tetragonal CuRh₃ (space group I4/mmm) by DFT (PBEsol) -> resistivity times mean free path, ρλ (mean over directions) 6.193 10⁻¹⁶ Ω m², resistivity times mean free path, ρλ (in the basal plane) 5.143 10⁻¹⁶ Ω m², resistivity times mean free path, ρλ (along c) 10.46 10⁻¹⁶ Ω m², Poisson's ratio (Hill average) 0.301, longitudinal speed of sound in a polycrystal 5.956 km/s, transverse speed of sound in a polycrystal 3.175 km/s